[r2SCAN meta-GGA] alpha-aluminum(III) oxide in R-3c, rhombohedral, substitutional C on the O site, neutral, 2 unpaired electrons: shortest C–Al distance around C (×2) = 1.93 Å, C–Al stretching force constant for the 2 nearest Al neighbors = 11.6 eV/Å², d(C–Al) for the 3rd–4th nearest Al atoms = 2.08 Å, C–Al stretching force constant for the 3rd to 4th nearest Al atoms = 4.2 eV/Å²